Computed values

crystal, space group, case, theory, calculated band gap [eV]
ScInAlN3, I4mm, +0.5% biaxial strain in the (001) plane, PBEsol, 0.81
tetragonal Ba2TiSnO6, P4/mmm, -, AM05, 2.47